DFT results

With LDA, we obtain for the polar Pca2₁ phase of HfO<sub>2</sub> with 12.5 cat.% Ce (biaxially strained (0%) (001) film, single Hf<sub>28</sub>Ce<sub>4</sub>O<sub>64</sub> SQS, coherent polarization reversal through the tetragonal structure) (remark: the same calculation in r2SCAN+rVV10 missed its lab check; real films switch at far lower fields) an E<sub>c</sub>,int from the path's maximum slope, forward direction of 12.9 MV/cm and an ideal coercive field from the steepest point of the switching energy profile, backward of 12.3 MV/cm.

Calculations on polar Pca2₁ HfO<sub>2</sub> containing Lu on 6.25% of cation sites together with compensating O-site vacancies on 1.56% of O sites (Hf<sub>30</sub>Lu<sub>2</sub>O<sub>63</sub> SQS (one configuration), (111) film strained biaxially by 0%, collective polarization reversal, anions crossing the cation planes, Pbcm-mediated) with r²SCAN (remark: the same calculation in r2SCAN+rVV10 missed its lab check; real films switch at far lower fields) yield an E<sub>c</sub>,int from the path's maximum slope, forward direction of 19.9 MV/cm and an ideal coercive field from the steepest point of the switching energy profile, backward of 19.4 MV/cm.